Simulation summary

crystal  case  method  remark  areal density of contacts from the film's N to the electrode's Al [per nm²]  shortest length of contacts from the film's N to the electrode's Al [Å]  mean length of contacts from the film's N to the electrode's Al [Å]  areal density of contacts from the film's Ga to the electrode's Al [per nm²]  shortest length of contacts from the film's Ga to the electrode's Al [Å]  mean length of contacts from the film's Ga to the electrode's Al [Å]
a shorted capacitor of wurtzite Ga0.67Sc0.33N (0001) between Al-ended RuAl(001) electrodes  8 cation planes thick, ordered alloy with zigzag chains of the rarer cation, CsCl-type RuAl strained to fit the film, abrupt single-domain model, at the interface that the polarization points away from  r2SCAN+rVV10  not checked against measurements  10.6  1.89  1.96  4.7  2.88  2.89